DFT results

Within r²SCAN+rVV10, V in place of S in free-standing 2H-WS$_2$ (monolayer) is found to have a favored charge state with the Fermi energy at the gap centre of 0.00 e.

Within HSE06, Cr on W's site beside O on Se's site in free-standing monolayer 2H-WSe2 is found to have a favored charge state with the Fermi energy at the gap centre of 0.00 e, a most positive stable charge state of 0.00 e and a q$_{min}$ (stable charge states) of -1 e.

Re on B's site in free-standing monolayer h-BN was studied in rev-vdW-DF2, where its favored charge state with the Fermi energy at the gap centre equals 0.00 e.

Within rev-vdW-DF2, iridium atom replacing platinum in a free-standing 1T-PtSe$_2$ monolayer is found to have a favored charge state with the Fermi energy at the gap centre of -1 e.

In_Se point defect in suspended monolayer InSe was studied in HSE06 (remark: a further charge may be stable), where its favored charge state with the Fermi energy at the gap centre equals 0.00 e, its most positive stable charge state equals 1 e and its q$_{min}$ (stable charge states) equals -1 e.

H-adatom-decorated Re_Mo in isolated 1L 2H-MoS$_2$ was studied in r²SCAN+rVV10, where its favored charge state with the Fermi energy at the gap centre equals 0.00 e.

intralayer interstitial Fe in free-standing monolayer MoTe$_2$ (2H phase) was studied in HSE06, where its favored charge state with the Fermi energy at the gap centre equals 0.00 e, its most positive stable charge state equals 1 e and its q$_{min}$ (stable charge states) equals -1 e.

I on Se's site in free-standing monolayer 2H-MoSe2 was studied in rev-vdW-DF2 (remark: a further charge may be stable), where its favored charge state with the Fermi energy at the gap centre equals 1 e.

the Au adatom on free-standing penta-PdSe$_2$ monolayer was studied in rev-vdW-DF2, where its favored charge state with the Fermi energy at the gap centre equals 0.00 e.

Cl_Se in free-standing monolayer Janus 2H-MoSSe was studied in r²SCAN+rVV10 (remark: a further charge may be stable), where its favored charge state with the Fermi energy at the gap centre equals 1 e.

Within HSE06, nickel adatom on free-standing single-layer 1T-SnS$_2$ (remark: a charge is only barely stable) is found to have a favored charge state with the Fermi energy at the gap centre of 1 e, a most positive stable charge state of 2 e and a q$_{min}$ (stable charge states) of 0.00 e.

Within HSE06, the vanadium substitutional V_Zr in free-standing ML 1T-ZrSe$_2$ is found to have a favored charge state with the Fermi energy at the gap centre of -1 e, a most positive stable charge state of 0.00 e and a q$_{min}$ (stable charge states) of -1 e.

Within rev-vdW-DF2, the Ti adatom on the S side of free-standing monolayer Janus 2H-WSSe is found to have a favored charge state with the Fermi energy at the gap centre of 0.00 e.

sulfur atom replacing zirconium in a free-standing 1T-ZrS$_2$ monolayer was studied in rev-vdW-DF2, where its favored charge state with the Fermi energy at the gap centre equals 0.00 e.

nitrogen adatom on free-standing single-layer 1T-HfS$_2$ was studied in r²SCAN+rVV10 (remark: a further charge may be stable), where its favored charge state with the Fermi energy at the gap centre equals 0.00 e.

Br-for-P substitution in suspended monolayer black phosphorus was studied in HSE06, where its favored charge state with the Fermi energy at the gap centre equals 0.00 e and its only stable defect charge equals 0.00 e.

Within rev-vdW-DF2, Sn on O's site in free-standing monolayer SnO (remark: a further charge may be stable) is found to have a favored charge state with the Fermi energy at the gap centre of 0.00 e.